{"compound": "amorphous oxide of In and Ga in the atomic ratio 1:2", "system": "Ga atom (bonded to 4 O; to 5 O without the defect; 2.26 Å from the defect) at an O vacancy (charge +2; the missing O was bonded to 3 In and 1 Ga; nearest metals Ga at 2.3 Å, In at 2.3 Å, In at 2.4 Å, In at 2.7 Å and Ga at 2.9 Å)", "method": "HSE06 on r²SCAN geometries", "remark": "such values missed their lab check; a learned potential made the glass", "quadrupole coupling C_Q of ⁷¹Ga [MHz]": -20.1}
{"compound": "amorphous In-Ga-Zn-O (In:Ga:Zn = 2:3:1)", "system": "Ga atom (bonded to 5 O; to 4 O without the defect; 2.62 Å from the defect) at interstitial H (charge -1; as a hydroxyl; nearest metals In at 2.6 Å, Ga at 2.6 Å, In at 2.7 Å, Ga at 2.8 Å and In at 2.8 Å)", "method": "HSE06 on r²SCAN geometries", "remark": "such values missed their lab check; a learned potential made the glass; metals trap two of the electrons, and in HSE06 such forms are almost never as stable as charge +1; includes a lasting rearrangement of the glass", "quadrupole coupling C_Q of ⁷¹Ga [MHz]": 17.6}
{"compound": "amorphous oxide of Ga and Zn in the atomic ratio 5:1", "system": "Ga atom (bonded to 5 O; 3.47 Å from the defect) at interstitial H (charge -1; as a hydroxyl; nearest metals Ga at 2.4 Å, Ga at 2.5 Å, Zn at 2.8 Å, Ga at 2.9 Å and Ga at 3.0 Å)", "method": "LAK on r²SCAN geometries", "remark": "such values missed their lab check; a learned potential made the glass; metals trap two of the electrons; includes a lasting rearrangement of the glass", "quadrupole coupling C_Q of ⁷¹Ga [MHz]": 7.1}
{"compound": "amorphous oxide of In and Ga in the atomic ratio 1:5", "system": "Ga atom (bonded to 5 O; 3.95 Å from the defect) (the higher in coupling of 2 such) at an O vacancy holding one H (charge -1; as H on metal; the missing O was bonded to 3 Ga; nearest metals Ga at 1.8 Å, Ga at 1.8 Å, Ga at 2.6 Å, Ga at 3.4 Å and Ga at 3.5 Å)", "method": "r²SCAN", "remark": "such values missed their lab check; a learned potential made the glass; metals trap two of the electrons, and in HSE06 such forms are almost never as stable as charge +1; includes a lasting rearrangement of the glass", "quadrupole coupling C_Q of ⁷¹Ga [MHz]": -12.3, "field-gradient asymmetry η": 0.44}